Formula, Symmetry, System, Theory, Result, experiment
ordered MgTe₀.₇₅Se₀.₂₅, P4̄m2, (114)-oriented surface, r2SCAN meta-GGA, ionization energy 6.11 eV, -
CoMn₂B₂, Cmmm, (111)-oriented surface, r2SCAN meta-GGA, surface energy 2.53 J/m², -
galena (PbS), -, -, r2SCAN meta-GGA, density 7.45 g/cm³; energy above competing phases -367 meV/atom; cohesive energy 3.55 eV/atom, "density = 7.5 g/cm³ (cubic), cohesive energy = 574.2 kJ/mol, or 2.976 eV per atom (298 K)"
α-Ga₂O₃, R3̄c, (0001)-oriented surface, r2SCAN meta-GGA, ionization energy 6.99 eV, -
Mg₃Rb₂H₈, R3̄m, (0001)-oriented surface, r2SCAN meta-GGA, ionization energy 2.84 eV, -
Mo₃Ag₂Te₃O₁₆, C2, -, r2SCAN meta-GGA, formation energy -1.47 eV per atom, -
PbTi₂C, P6₃/mmc, -, r2SCAN meta-GGA, bulk modulus 129 GPa, -
Zn₂Cd₃TeSe₄, Imm2, (152)-oriented surface, r²SCAN+rVV10, surface energy 0.44 J/m², -
Mg₄O₅H₂, P3̄m1, -, r²SCAN+rVV10, volume 8.5 Å³ per atom, -
ordered Hf₀.₅Ti₀.₅O₂, P2₁2₁2, -, HSE06 hybrid DFT, calculated band gap 4.38 eV, "Hf0.5Ti0.5O2 (orthorhombic, Pbcn): optical gap = 3.42 eV (film, as deposited, indirect allowed transition, XPS Hf:Ti 0.48:0.52, optical absorption)"
PbCrO₄B, Pnma, -, r²SCAN+U, calculated band gap 2.46 eV, -
GdY3V4O16, C222, -, r²SCAN+U, bulk modulus 138 GPa, -